Simulation summary

W2S3Te, substitutional Bi on the W site (next to 5 S and 1 Te) in a sheet, 1 of 12 replaced by r2SCAN+D3(BJ) → calculated widest gap near the Fermi level 0.230 eV, calculated gap between filled and empty levels 0.230 eV
La2Ni2Ga (110) in Cmmm, orthorhombic, 11.3-Å-thick slab by r2SCAN-L (remark: doubtful: it includes the strain energy of another functional's geometry) → surface energy 1.16 J/m²
La6CoZn2 in P-62m, hexagonal, substitutional Al on the Zn site, 1 of 6 replaced by GGA-PBEsol → density of states within about 0.4 eV of the Fermi level 1.161 states/eV per atom
Ti5Ru6As, (001)-oriented slab, roughly 13 angstroms thick, using the ordered phase's crystallographic axes, outermost titanium atoms replaced by manganese by GGA-PBEsol → density of states within about 0.2 eV of the Fermi level 0.492 states/eV per atom, spin polarisation near the Fermi level 3.50 %, largest spin moment on one atom 3.696 μB